[PBEsol on r2SCAN+rVV10 geometries] Mg/Ta co-substituted rutile TiO2 (1 Mg and 2 Ta per 8 f.u., each replacing one Ti), stress-free orthorhombic cell (Imm2), most stable ordering examined, axes of the rutile prototype with a ≤ b (remark: not checked against measurements): average magnesium Born charge along a = 2.33 e, average Mg Born charge Z* parallel to b = 2.33 e, mean Mg Born charge Z* parallel to the c axis = 2.64 e, average oxygen Born charge along a = -2.94 e, average O Born charge Z* parallel to b = -2.94 e, mean O Born charge Z* parallel to the c axis = -3.35 e
[ωB97M-V without VV10//ωB97X-D3(BJ)] gaseous RuCl3, name: ruthenium trichloride (remark: not checked against measurements): electronic contribution to the mean static polarizability = 12.8 Å3
[transition-state theory on rev-vdW-DF2//r2SCAN+rVV10] bare Mo(110), tetrakis(dimethylamido)hafnium adsorbed on a full inhibitor layer of trimethoxy(propyl)silane (bound by Si(nPr)(OMe)3 → SiC5H13O2* + CH2O* + ½ H2; 2.0 per nm²), 1.54 nm² cell, gas at 10 Pa (remark: not checked against measurements; with estimated vibrations): log10 θ_eq of the intact molecule at 250 °C, neglecting reactions = -9.8
[r2SCAN-D4//ωB97X-D3(BJ)] gas-phase ion-pair formation e⁻ + InCl3(OMe2) → InCl3⁻ + Me2O⁺ + e⁻ (remark: not checked against measurements): thermochemical threshold at 0 K = 7.95 eV
[PBE0-D3(BJ)//ωB97X-D3(BJ)] gas-phase silylation reaction GeCl4 + SiH4 → GeCl3SiH3 + HCl (remark: not checked against measurements): Δ_rH(298 K) = 26.8 kJ mol⁻¹
[PBE0-D3(BJ)//ωB97X-D3(BJ)] reaction IrH(CO)2(g) + e⁻ → Ir(CO)2(g) + H⁻(g) (remark: not checked against measurements; includes a large, rough spin-orbit shift): thermochemical threshold at 0 K = 2.18 eV
[transition-state theory on rev-vdW-DF2//r2SCAN+rVV10] clean TiN(100), reaction Ru(EtCp)2 → C14H17Ru* + H* (by C-H scission, on the surface's metal atoms; Ru(EtCp)2 = bis(ethylcyclopentadienyl)ruthenium) at a full inhibitor layer of benzotriazole (bound by benzotriazole → C6H4N3* + ½ H2; 5.0 per nm²), 1.78 nm² surface unit cell, gas-phase pressure of 10 Pa (remark: not checked against measurements; from a constrained structure, not a true saddle; the final products' energy is unknown; with estimated vibrations): log10 of the net rate per site in s⁻¹ at 150 °C, ignoring competing reactions = -54.6, log10 of the net rate per site in s⁻¹ at 250 °C, ignoring competing reactions = -44.4, log10 of the net rate per site in s⁻¹ at 350 °C, ignoring competing reactions = -37.4
[TASK on r2SCAN+rVV10 geometries] 2H-WS2:Cl (P63/mmc, [Cl] = 7.7×10²⁰ cm⁻³, 2.08% of S sites), neutral dopants periodically arranged in the layered bulk, cell fixed to the undoped r2SCAN+rVV10 one, spin-orbit interaction omitted (remark: not checked against measurements; its carriers are neither clearly free nor bound): VBM shift upon doping, with host-core alignment = -0.031 eV, VBM spectral weight = 99 %, Cl contribution to the valence band maximum = 0.2 %, minority-minus-majority spin splitting of the valence band maximum (VBM) = 0.024 eV
[PBE0-D3(BJ)//ωB97X-D3(BJ)] reaction Zn(NCO)2(g) + e⁻ → Zn(NCO)⁺(g) + NCO⁻(g) + e⁻ (remark: not checked against measurements): thermochemical threshold at 0 K = 9.84 eV
[r2SCAN+rVV10] unsupported 12-cation-layer HfO2 (110) slab cleaved from the monoclinic P21/c phase, bare surfaces (remark: not checked against measurements; the k-mesh can miss a band edge): average bulk-based EA of the two surfaces = 1.66 eV
[HSE06//r2SCAN+rVV10] hydroxylated rutile SnO2(110), with 4.7 terminal OH and 4.7 bridging OH per nm², surface area of 1.29 nm² per cell (remark: sensitive to the slab's thickness): valence band edge of the top half of the slab, referenced to the vacuum level = -8.39 eV, CBM of the slab's upper half vs. vacuum = -5.00 eV
[LDA] 5-layer stack of H-MoTe2 in AbA BcB AbA BcB AbA stacking, stacking written from the bottom layer up, anion sites capitalized (remark: not checked against measurements): valence-band maximum (VBM) vs. vacuum above the slab = -4.960 eV, E_C − E_vac,top = -4.184 eV
[rev-vdW-DF2] the reaction AlH3(N(CH3)3)* → AlH2(N(CH3)3)* + H* on Al/Ni-terminated NiAl(110) precovered with 1.8 (Cp) per nm², 1.64 nm² cell (remark: this method missed its lab check on clean surfaces' barriers): activation energy (E_a) relative to the adsorbed reactant state = 0.19 eV, transition-state level on the energy profile, with the gas-phase reactant as zero = -1.67 eV
[r2SCAN] amorphous indium gallium zinc oxide with an atomic ratio of In:Ga:Zn = 5:1:3, In atom (bonded to 6 O; 3.35 Å from the defect) at interstitial H (charge -1; as H on metal; nearest metals In at 1.9 Å, In at 1.9 Å, In at 2.5 Å, In at 2.8 Å and Zn at 3.3 Å) (remark: such values missed their lab check, which had only other elements; a learned potential made the glass; usually not the lowest form at this charge): nuclear quadrupole interaction constant C_Q(¹¹⁵In) = -182 MHz, η_Q = 0.35
[DD-r2SCAN + one-dimensional multiphonon theory with HSE06 coupling] InGaZnO4 (space group P2/m), O vacancy adjacent to an O vacancy, ordered-cation model, O site with local environment In×3, Zn×1, mean 2.12 Å, and O site with local environment In×3, Zn×1, mean 2.12 Å, N↑ − N↓ equivalent to 1 μB at q = +1 and 0 μB at q = 0, q = 0 not in its lowest-energy configuration but a metastable one (remark: one charge is never the lowest (negative U); other routes probably dominate; such values missed their lab check badly, and real capture can be far faster): electron capture cross section by direct multiphonon emission at 300 K for the defect in charge state +1 = 8.2e-17 cm²
[LAK on r2SCAN geometries] amorphous Ga2O3, Ga atom (bonded to 5 O; to 4 O without the defect; 2.55 Å from the defect) at interstitial H (charge +1; as a hydroxyl; nearest metals Ga at 2.4 Å, Ga at 2.5 Å, Ga at 2.6 Å, Ga at 2.6 Å and Ga at 2.7 Å) (remark: such values missed their lab check; a learned potential made the glass): ⁷¹Ga quadrupolar coupling constant C_Q = -21.3 MHz
[optB88-vdW//rev-vdW-DF2] adsorbed CCHCCHCH(C)O on Ru(10-15) (remark: the same calculation in rev-vdW-DF2 missed its lab check): formation energy E_f with respect to gaseous CH4, H2O and H2 = 6.07 eV
[ωB97M-V//ωB97X-D3(BJ)] gas-phase dissociative electron attachment e⁻ + CpH → Cp + H⁻, parent molecule: cyclopentadiene (remark: not checked against measurements): thermochemical threshold at 0 K = 2.67 eV
[r2SCAN] ZrO2 (space group P42/nmc), C dopant on a Zr site: nearest-neighbour C–O distance, charge state +4 = 1.28 Å, displacement of C from the lattice site in charge state +4 = 1.30 Å, nearest-neighbour C–O distance, charge state +2 = 1.27 Å, displacement of C from the lattice site in charge state +2 = 1.26 Å, nearest-neighbour C–O distance, charge state 0 = 1.30 Å, displacement of C from the lattice site in charge state 0 = 0.73 Å
[rev-vdW-DF2//r2SCAN+rVV10] Si0.5Ge0.5(100)-(2×1), with one Cl on each dimer atom, reaction BCl3 → BCl2* + Cl* (with further changes of bonds, opening one of the surface's Si-Ge bonds), 1.22 nm² cell (remark: not checked against measurements; one random arrangement of the alloy; other bonds change too): energy of the adsorbed products relative to the separated reactants = 0.83 eV
[r2SCAN ΔSCF] TiN(001)/a-SiO2/TiN(001) MIM structure with 1.7 added oxygen atoms per nm², Si atom (bonded to 1 H at 1.58 Å, 4 O at 1.71 to 1.89 Å and 1 N at 1.94 Å; bonded to the added H; 2.1 Å into the amorphous SiO2 from the electrode's outer plane) at interstitial H (2.0 Å into the amorphous SiO2 from the electrode's outer plane) in a stack (remark: atoms' shifts narrowly missed their lab check; one small model of the interface; the shift's zero is unsure by a few tenths of an eV; the frozen core made Si's shifts 12% too large in test molecules): Si 2p CLS vs. the mean BE 3–5.5 Å from the metal in defect-free a-SiO2 = -0.79 eV
[HISS] O vacancy in the interfacial region of orthorhombic Hf0.5Zr0.5O2(100) on amorphous SiO2, within a-SiO2, 4.4 Å beyond interface 1, first shell of 2 Si (remark: one site in one model; not converged with the cell's size; the same calculation in HSE06 missed its lab check): CTL (+2/0) relative to the o-Hf0.5Zr0.5O2 VBM = 4.94 eV
[r2SCAN] Al2O3 (space group R-3c), corundum lattice, stretched along [10-11] with full lateral and shear relaxation: interatomic distance of the most elongated Al-O neighbor pair at 12.5% strain in tension = 2.312 Å, interatomic distance of the most elongated Al-O neighbor pair at 13.9% strain in tension = 2.388 Å, interatomic distance of the most elongated Al-O neighbor pair at 15% strain in tension = 2.449 Å, interatomic distance of the most elongated Al-O neighbor pair at 16.2% strain in tension = 2.522 Å, interatomic distance of the most elongated Al-O neighbor pair at 17.5% strain in tension = 2.597 Å
[rev-vdW-DF2//r2SCAN+rVV10] Rh(111) with 1.0 Br per nm² on its terrace, etch step *RhBr2 + *Br → RhBr3(g) (the Rh is an adatom, and takes Br from the terrace), 0.99 nm² cell (remark: not checked against measurements; its electronic state is in doubt; r2SCAN+rVV10's magnetism here may be an artefact; the product is barely a minimum): energy of reaction to the adsorbed products, desorption energy not included = 0.30 eV